{"compound": "Ga4BN4As", "space_group": "R3m", "method": "r2SCAN+rVV10", "unit cell dimension a [Å]": 3.012, "unit-cell edge length c [Å]": 47.94, "ρ [g cm⁻³]": 5.562, "mean nearest-neighbour distance [Å]": 1.869, "smallest first-neighbour distance of boron [Å]": 1.500, "maximum distance from B to its first-shell neighbors [Å]": 1.500}
{"compound": "Pt₇In₃", "space_group": "C2/m, No. 12", "system": "at 10 GPa", "method": "DFT (r2SCAN)", "unit cell dimension a [Å]": 14.37, "b-axis length [Å]": 4.022, "unit-cell edge length c [Å]": 5.635, "ρ [g cm⁻³]": 17.92, "mean nearest-neighbour distance [Å]": 2.761, "smallest first-neighbour distance of platinum [Å]": 2.730}
{"compound": "scandium tantalate", "space_group": "Pnc2, No. 30", "method": "DD-r2SCANH", "calculated band gap [eV]": 5.80}
{"compound": "CaCo2Ge2", "space_group": "I4/mmm", "system": "on the lattice of CaCo2Sn2", "method": "HISS", "remark": "doubtful: a control may not isolate what it is meant to, or may not be quite as described", "average DOS within approximately ±0.2 eV of the Fermi level [states/eV per atom]": 0.328}
{"compound": "C₃H₉ClSi", "space_group": "P2₁/m, No. 11", "system": "+3% biaxial strain in the (100) plane, other dimensions held", "method": "HSE06+D3", "calculated band gap [eV]": 7.13}
{"compound": "ordered MgTe₀.₅Se₂.₅", "space_group": "C2/c, No. 15", "method": "MACE-MPA-0 (machine-learned potential)", "G_VRH [GPa]": 11.20, "isotropic Young's modulus in the Voigt–Reuss–Hill (VRH) scheme [GPa]": 30.07, "Poisson's ratio (Voigt–Reuss–Hill average)": 0.342, "speed of sound (longitudinal, polycrystalline) [km s⁻¹]": 3.224, "S-wave velocity of the polycrystalline material [km s⁻¹]": 1.581, "θD^el [K]": 177.4}
{"compound": "aluminum nitride", "space_group": "Fm3̄m, No. 225", "system": "-1.5% uniaxial strain along [001]", "method": "DFT (PBEsol)", "calculated band gap [eV]": 4.49, "measured": "unstrained AlN (2H, P63mc): band gap = 6.2 eV (direct)"}
{"compound": "ordered Cd₀.₃₇₅Hg₀.₆₂₅O", "space_group": "P1, No. 1", "system": "at 8 GPa", "method": "HSE06+D3(BJ)", "calculated direct band gap [eV]": 1.528}
{"compound": "C₁₃H₉NSe", "space_group": "P2₁2₁2₁, No. 19", "system": "at 1 GPa", "method": "r2SCAN+D3(BJ)", "calculated direct band gap [eV]": 2.510}
{"compound": "molybdenum diselenide", "space_group": "P6̄m2, No. 187", "system": "at 2 GPa", "method": "HSE06+D3", "average volume per atom [Å³ per atom]": 19.8}
{"compound": "Cd4S2SeTe", "space_group": "C2", "method": "Stillinger-Weber (force field)", "G_VRH [GPa]": 31.11, "isotropic Young's modulus in the Voigt–Reuss–Hill (VRH) scheme [GPa]": 78.15, "maximum phonon frequency at Γ (simulation cell) [cm-1]": 364.4, "configurational energy (P4̄m2 ordering taken as zero) [meV per atom]": 0.924, "Poisson's ratio (Voigt–Reuss–Hill average)": 0.256, "speed of sound (longitudinal, polycrystalline) [km s⁻¹]": 4.190}
{"compound": "WTa₆", "space_group": "I4/mmm, No. 139", "method": "DFT (r2SCAN)", "ρ [g cm⁻³]": 16.96, "mean nearest-neighbour distance [Å]": 2.833, "unit cell dimension a [Å]": 3.278, "unit-cell edge length c [Å]": 23.13, "Ta-site bond length averaged over the 8 nearest neighbours [Å]": 2.854}
{"compound": "cesium hexachloroniobate(V)", "space_group": "F4̄3m, No. 216", "method": "WC", "calculated band gap [eV]": 2.36}
{"compound": "NaHf₂Cl₆", "space_group": "P3̄1m, No. 162", "method": "DFT (PBEsol)", "heat of formation [eV per atom]": -1.59}
{"compound": "Pb₂Hg₃S₄Se", "space_group": "Imm2, No. 44", "method": "PBEsol+D3(BJ)", "remark": "doubtful: it includes the strain energy of another functional's geometry", "heat of formation [eV per atom]": -0.19}
{"compound": "Pd7PbP2", "space_group": "I4/mmm", "system": "+1.2% biaxial strain in the (001) plane", "method": "DFT (r2SCAN)", "E_strained − E_unstrained [meV per atom]": 3.806, "mean in-plane normal stress in the tension-positive convention [GPa]": 3.133}
{"compound": "manganese tellurite", "space_group": "P2₁/c, No. 14", "method": "MS2", "remark": "not the ground state", "magnetic moment [μ_B/atom]": 1.00}
{"compound": "FeCo₄Ni₃", "space_group": "Pmm2, No. 25", "method": "DFT (r2SCAN)", "heat of formation [eV per atom]": -0.01}
{"compound": "copper germanide", "space_group": "I4/mmm, No. 139", "method": "DFT (r2SCAN)", "average volume per atom [Å³ per atom]": 12.4}
{"compound": "Y₂Mo₂C₃", "space_group": "C2/m, No. 12", "method": "DFT (r2SCAN)", "heat of formation [eV per atom]": -0.51}
{"compound": "InSe", "space_group": "P63/mmc", "system": "started as wurtzite", "method": "r2SCAN+D3(BJ)", "average volume per atom [Å³ per atom]": 30.0}
{"compound": "FeNiCu₂", "space_group": "P4mm, No. 99", "method": "PET-OMat-S (machine-learned potential)", "lowest optical phonon frequency at Γ (imaginary shown as negative) [cm-1]": 132.4}
{"compound": "Ta₆PdPt", "space_group": "Pm3̄, No. 200", "system": "+1.6% uniaxial strain along [111]", "method": "DFT (LDA)", "calculated band gap [eV]": 0.00}
{"compound": "ZrHf₂S", "space_group": "Cmcm, No. 63", "method": "DFT (PBEsol)", "θD^el [K]": 307.0}
{"compound": "La3CeCu2O8", "space_group": "Amm2", "system": "at 4 GPa", "method": "BEEF-vdW", "average volume per atom [Å³ per atom]": 14.0}
{"compound": "CaRhCoP₂", "space_group": "I4̄m2, No. 119", "method": "DFT (r2SCAN)", "magnetic moment [μ_B/atom]": 0.24}
{"compound": "CrGeO₄", "space_group": "P4̄2₁m, No. 113", "method": "DFT (PBEsol)", "average DOS within approximately ±0.4 eV of the Fermi level [states/eV per atom]": 0.208, "spin polarisation of the electronic states near the Fermi level [%]": 99.56, "maximum spin magnetic moment on a single atom [μB]": 1.995}
{"compound": "NbMoCu2Al4", "space_group": "C2", "method": "hybrid DFT (HSE06)", "remark": "doubtful: it includes the strain energy of another functional's geometry", "configurational energy (P4̄m2 ordering taken as zero) [meV per atom]": -5.246}
{"compound": "In₄Cd₃", "space_group": "R3̄m, No. 166", "system": "at 4.5 GPa", "method": "revTPSS", "calculated band gap [eV]": 0.00}
{"compound": "Pb₂Hg₂SeTe₃", "space_group": "R3̄m, No. 166", "method": "DFT (PBEsol)", "calculated band gap [eV]": 0.00}
{"compound": "MnNi4Ge6", "space_group": "I-42m", "method": "SevenNet-l3i5 (machine-learned potential)", "heat of formation [eV per atom]": -0.15}
{"compound": "Li₂BeSiTe₄", "space_group": "C2, No. 5", "method": "SevenNet-0 (machine-learned potential)", "average volume per atom [Å³ per atom]": 27.8}